Simulation summary

| Crystal | Symmetry | Case | Theory | Remark | Result |
|---|---|---|---|---|---|
| GaAl2P2Sb | P3m1 | - | r2SCAN meta-GGA | - | lowest zone-center optical phonon frequency (negative if imaginary) 60.08 cm-1 |
| ScTaInC | P3m1 | P3m1 site ordering, fraction of unlike pairs = 17% | SCAN | doubtful: it includes the strain energy of another functional's geometry | ΔH_f -0.6 eV per atom |
| Hf3Nb3C4 | P3m1 | at 5 GPa | DFT (PBEsol) | - | cell volume per atom 14 A^3/atom |
| K2PtC2 | P-3m1 | +1.8% shear strain between [11-20] and [1-100] | SCAN | doubtful | orientationally averaged effective hole mass (harmonic average) 0.415 m0 |
| GaAlB2N4 | Pmm2 | - | DFT-LDA | - | CBM effective mass 0.57 m0 |
| CaTaNb2O6 | Amm2 | - | DFT (PBE) | - | cell volume per atom 13 A^3/atom |
| TiWCo4 | Pmma | - | PET-OMat-S (machine-learned potential) | - | lowest zone-center optical phonon frequency (negative if imaginary) -69.80 cm-1 |
| Ba2YTaS6 | Fm-3m | external pressure of 4 GPa | PBE0@PBE | - | theoretical electronic band gap 2.0 eV |